crystal, space group, method, remark, static εr
Cu2B2S2TeSe, C2, GGA-PBEsol, doubtful, 11.2
Na2InGaS4, I-4, GGA-PBEsol, -, 8.3
rubidium palladium hydride (Rb2PdH4), I4/mmm, GGA-PBEsol, -, 6.0
CsRbH2Br2Cl2, C2, GGA-PBEsol, -, 7.1